First-principles data

| Formula | Space group | Method | Result |
|---|---|---|---|
| PaCs2F7 | C2/c, No. 15 | HSE06 | theoretical smallest direct gap 6.28 eV |
| CoBa2O4 | P21/c, No. 14 | PBE0 | net magnetic moment μ 0.00 μB/atom |
| Rb2C2 (rubidium acetylide) | P-62m, No. 189 | r2SCAN | net magnetic moment μ 0.00 μB/atom |
| NaLaBe4N4 | I422 | r2SCAN | shear elastic modulus 65.1 GPa; elastic modulus (E) 166 GPa |